DFT results

r2SCAN gives ordered Li-for-W substitution (1 per 16 W sites) in W [Im$\bar{3}$m] (charge-neutral W$_{15}$Li cell with Pm-3m symmetry, uniaxial tensile loading along [100], all other stress components relaxed to zero) a lateral strain ε$_{lat}$ normal to the plane containing the load axis and [010] at 1% longitudinal tensile strain of -0.3 %, a lateral strain ε$_{lat}$ normal to the plane containing the load axis and [010] at 2.5% longitudinal tensile strain of -0.7 %, a lateral strain ε$_{lat}$ normal to the plane containing the load axis and [010] at 5% longitudinal tensile strain of -1.4 %, a lateral strain ε$_{lat}$ normal to the plane containing the load axis and [010] at 7.5% longitudinal tensile strain of -2.1 %, a lateral strain ε$_{lat}$ normal to the plane containing the load axis and [010] at 10% longitudinal tensile strain of -2.8 % and a lateral strain ε$_{lat}$ normal to the plane containing the load axis and [010] at 12.5% longitudinal tensile strain of -3.7 %.
RPBE + harmonic transition-state theory on rescaled r²SCAN geometries and vibrations predicts that O migration by the interstitial mechanism in V2N [P-31m] (in the fastest direction, within the (001) plane, under 1 bar each of H2O and H2, as if the solution stayed dilute and no compound formed) (remark: not checked against measurements; one saddle of the network is mostly a move of host atoms, with an assumed prefactor) has a log₁₀ of the permeability Φ (atoms m⁻¹ s⁻¹) at 100 °C of -7.4, a log₁₀ of the permeability Φ (atoms m⁻¹ s⁻¹) at 400 °C of 4.7 and a log₁₀ of the permeability Φ (atoms m⁻¹ s⁻¹) at 800 °C of 10.5.